First-principles data

* Ru3Ir5 in Amm2, orthorhombic, neutral Ru antisite on the Ir site (Ru_Ir) (site 3 of 3), 32-atom cell: optB88-vdW D(E) averaged from about 0.4 eV below to about 0.4 eV above EF 1.008 states/eV per atom
* Zr3CN in R3c, rhombohedral, substitutional O impurity at the C site (O_C), 1 in 6: PBE D(E) averaged from about 0.4 eV below to about 0.4 eV above EF 0.574 states/eV per atom